| Formula | Symmetry | Case | Method | ΔE_ads(NH3) at the HSE06 level [eV] |
|---|---|---|---|---|
| orthorhombic BaY2O4 | #62 | (001) facet | the study of adsorption in HSE06 (starting from r2SCAN's structures) | -0.79 |
| half-Heusler TaRuSb | - | (110) facet, slab: large | the study of adsorption in HSE06 (starting from r2SCAN+rVV10's structures) | -1.29 |
| tetragonal ZnBe3Te4 | #121 | (102) facet, slab: large | the study of adsorption in HSE06 (starting from r2SCAN+rVV10's structures) | -1.51 |
| tetragonal WIr2Zn | #123 | (001) facet, slab: large | the study of adsorption in HSE06 (starting from r2SCAN's structures) | -0.86 |
| monoclinic AlV3O9 | #15 | (100) facet | the study of adsorption in HSE06 (starting from r2SCAN's structures) | -1.56 |
| monoclinic SmNbO4 | - | (010) facet, slab: large | the study of adsorption in HSE06 (starting from r2SCAN's structures) | -0.89 |